Computed values

rev-vdW-DF2//r2SCAN+rVV10 run on hydroxylated α-cristobalite SiO2(101) with 4.9 single silanols per nm², reaction O-HfCl3* + OH → O-HfCl2(OH)* + Cl (ligand's substitution by a radical; following O-H* + HfCl4 → O-HfCl3* + HCl; the grafted Hf is bonded to one O and one OH of the surface), 1.63 nm² surface cell (remark: not checked against measurements; an electron probably moves on adsorption; the surface has already gained unpaired spins) finished: binding energy before reaction (negative if bound) = -1.63 eV
HSE06-D3(BJ)//r2SCAN+rVV10 run on Si(111) terminated with one H per outermost Si atom, etch step (*Si)3SiH + HCl(g) → (*Si)3SiCl + H2(g) (HCl replacing H), 1.15 nm² surface cell (remark: not checked against measurements) finished: initial-state adsorption energy E_ads (negative values indicate binding) = -0.17 eV, ΔE_r from isolated reactants to desorbed products = -0.85 eV, reaction energy to the adsorbed products, referenced to the separated reactants, excluding desorption = -0.90 eV, desorption energy (E_des) of the gas-phase product = 0.05 eV
r2SCAN+rVV10 run on Si0.5Ge0.5(100)-(2×1), with one H on each dimer atom, etch step (*Si)2(*SiH)GeH + Cl2(g) → (*Si)2GeHCl + *SiHCl (Cl2 breaking the Ge-Si dimer bond), at a site where one Ge atom starts bonded to H at 1.54, Si at 2.40, Si at 2.41, Si at 2.44 Å, 1.22 nm² cell (remark: not checked against measurements; one random arrangement of the alloy) finished: initial-state adsorption energy E_ads (negative values indicate binding) = -0.26 eV, reaction energy from the separated reactants to the product = -3.21 eV, reaction energy from the separated reactants to the product, at the best site found = -3.36 eV
HSE06-D3(BJ)//r2SCAN+rVV10 with a ωB97M-V cluster correction run on β-Si3N4(0001) with 6.0 NH2 and 6.0 NH per nm², etch step (*N)2(*NH)SiBr + HF(g) → (*N)2(*NH)SiF + HBr(g) (HF replacing Br), 1.50 nm² cell (remark: not checked against measurements) finished: binding energy of the reactant to the surface (negative if bound) = -0.69 eV, relative energy of the separated products (separated reactants = 0) = -0.49 eV, E(adsorbed products) − E(separated reactants) = -0.86 eV, desorption energy of the gas-phase product = 0.37 eV
r2SCAN+rVV10 run on (0001)-oriented 4H-SiC whose topmost Si atoms each carry one OH, etch step (*C)3Si(OH) + HCl(g) → (*C)2SiCl(OH) + *CH (HCl breaking the Si-C back bond), 0.98 nm² surface cell (remark: not checked against measurements; on the hexagonally stacked one of this polytype's two terraces) finished: binding energy of the reactant to the surface (negative if bound) = -0.34 eV, reaction energy from separated reactants to product = 2.76 eV
HSE06-D3(BJ)//r2SCAN+rVV10 with a ωB97M-V cluster correction run on Ge(110) with a single hydrogen atom chemisorbed on each first-layer germanium atom, etch step (*Ge)(*GeH)2GeH + HF(g) → (*Ge)(*GeH)GeHF + *GeH2 (HF breaking the Ge-Ge chain bond), 1.36 nm² surface cell (remark: not checked against measurements) finished: binding energy of the reactant to the surface (negative if bound) = -0.13 eV, reaction energy from separated reactants to product = 0.53 eV
HSE06-D3(BJ)//r2SCAN+rVV10 run on clean GaAs(111)B-(2×2) surface, reaction Al(CH3)3(g) → Al(CH3)2* + CH3* (dissociative adsorption) at two atoms of one trimer (bare As and bare As), 1.66 nm² surface cell (remark: not checked against measurements) finished: binding energy before reaction (negative if bound) = -0.80 eV, reaction energy relative to the separated reactants = -1.21 eV
RPBE//r2SCAN+rVV10 run on hydroxylated TiO2(001) (anatase), 4.7 terminal OH nm⁻², etch step HBr(g) → Br (on 1 Ti) + H (on 1 O) (HBr splitting its H-Br bond, starting over Ti and O), 1.28 nm² surface cell (remark: not checked against measurements) finished: initial-state adsorption energy E_ads (negative values indicate binding) = 0.11 eV, reaction energy from the separated reactants to the product = 0.18 eV
RPBE//r2SCAN+rVV10 run on fluorinated α-Al2O3(0001), with 10.2 F per nm², ligand transfer F* + TiCl4 → Cl* + TiFCl3, which hands Cl to a top Al atom (originally bonded to 2 O and 2 F), 1.37 nm² cell (remark: not checked against measurements; the starting site has a lower form) finished: initial-state adsorption energy E_ads (negative values indicate binding) = 0.26 eV, ΔE_r from isolated reactants to desorbed products = 0.01 eV, reaction energy to the adsorbed products, referenced to the separated reactants, excluding desorption = 0.33 eV, desorption energy (E_des) of the gas-phase product = -0.32 eV
ωB97M-V//r2SCAN+rVV10 run on hydroxylated rutile SnO2(110) with 4.7 terminal OH and 4.7 bridging OH per nm², reaction O-H* + SnCl4 → O-SnCl3* + HCl (first ligand exchange), 1.29 nm² surface cell (remark: not checked against measurements; sensitive to the slab's thickness) finished: binding energy before reaction (negative if bound) = -1.09 eV, reaction energy after desorption of the gaseous product, relative to the separated reactants = 0.13 eV, ΔE_rxn from the separated reactants to the separated products, at the most favourable site found = -0.11 eV, reaction energy to the adsorbed product state, referenced to the separated reactants, before desorption = -0.28 eV, E_des of the gaseous product = 0.41 eV
RPBE//r2SCAN+rVV10 run on amorphous InGaZnO4 with a surface OH density of 6.9 nm⁻², reaction O-H* + SnMe4 → O-SnMe3* + CH4 (first ligand exchange), 1.16 nm² supercell (remark: not checked against measurements; one patch of a glass that a learned potential made) finished: initial-state adsorption energy ΔE_ads (negative if energetically favourable) = 0.50 eV, ΔE from infinitely separated reactants to infinitely separated products = -0.42 eV, ΔE_rxn from separated reactants to products still adsorbed on the surface = 0.09 eV, desorption energy E_des of the gaseous product = -0.51 eV
RPBE//r2SCAN+rVV10 run on pristine wurtzite ZnO(10-10), ligand transfer O* + NbF5 → O-NbF4* + F*, which hands F to a top Zn atom (originally bonded to 3 O), 1.34 nm² surface cell (remark: not checked against measurements) finished: initial-state adsorption energy E_ads (negative values indicate binding) = -1.08 eV, reaction energy from the separated reactants to the product = -0.95 eV